First-principles data

Compound, Space group, Theory, Electronic heat capacity coefficient γ_el [mJ/(mol K²)]
orthorhombic NaCaC2 (sodium calcium carbide), #44, PBEsol with the coupling to phonons, 2.76
Ir3Si, I4/mcm, PBEsol with the coupling to phonons, 9.96